Simulation summary

When a Zn atom (bonded to 5 O; to 4 O without the defect; 2.43 Å from the defect) at interstitial H (charge -1; as a hydroxyl; nearest metals Zn at 2.4 Å, Zn at 2.4 Å, Zn at 2.6 Å, In at 2.9 Å and In at 3.0 Å) in amorphous In-Ga-Zn-O (In:Ga:Zn = 2:1:2) is calculated with r²SCAN (remark: such values missed their lab check; a learned potential made the glass; it may ionize in a larger cell; metals trap two of the electrons, and in HSE06 such forms are almost never as stable as charge +1; includes a lasting rearrangement of the glass; the sign means little, as η is near 1), the ⁶⁷Zn quadrupolar coupling constant C_Q is 17.6 MHz and the asymmetry η_Q of the quadrupole coupling tensor is 0.92. When the first transition state in the aqueous cleavage of the W-O bond of WO2(OH)-OWO2OH (a cluster model of WO3) by HF2⁻ with NH4⁺ (3 further explicit waters, etchant at 1 mol/L, its parts already together, a path on which the metal first binds the new group; at this point: W-F forms) is calculated with B3LYP-D4/C-PCM, the W(central)–O(leaving) bond length is 1.925 angstrom, the imaginary frequency (absolute value) is 108 cm-1, the incipient W–F bond length is 3.092 angstrom and the entering group–reaction centre–leaving group angle is 90 degrees. We ran DD-RSH-CAM on interstitial W in ferroelectric LiNbO3 (R3c) (remark: the guest may have taken a host atom's site) and found that its nearest-neighbour W–O distance, charge state +6 is 1.81 angstrom, its nearest-neighbour W–O distance, charge state +5 is 1.82 angstrom and its nearest-neighbour W–O distance, charge state +3 is 2.09 angstrom. We ran PBEsol (partly with r²SCAN force constants) + T-matrix and Boltzmann transport on Mn on C's site in 4H-SiC (P63mc) (4H polytype, quasi-cubic (k) C site, charge +2, 3 unpaired electrons, Mn relaxed off the site, like an interstitial beside a vacancy, no free-carrier scattering, 1e20 defects/cm³, averaged over directions) (remark: the same calculation in r2SCAN missed its lab check on dopants that give free carriers; leaves out scattering by the defect's spin or reorientation; from a small supercell, whose images affect the defect strongly) and found that its phonon thermal conductivity at 300 K with the defect's mass mismatch but unchanged force constants is 231 W/m-K.